Calculated properties

crystal & system & theory & remark & ground-state charge state [e] \\
\hline
an extra Ir atom in amorphous Al2O3 & Fermi level at mid-gap & r²SCAN+rVV10 on r²SCAN geometries & not checked against measurements; a learned potential made the glass & 1 \\
extra Sr atom in organosilicate glass (SiCOH) with CH2 as a quarter of its bridges & Fermi level at the middle of the band gap & HSE06 on r²SCAN geometries & not checked against measurements; the glass is a bond-switching model & 2 \\
an extra Ca atom in hydrogenated amorphous silicon carbide (SiC:H) with 42% H & Fermi level at mid-gap & DD-PBE0 on r²SCAN geometries & not checked against measurements; the glass is a bond-switching model; no lower charge was tried & 0.00 \\
an extra Al atom in amorphous MgAl2O4 & Fermi level at mid-gap & PBEsol on r²SCAN geometries & not checked against measurements; a learned potential made the glass & 3 \\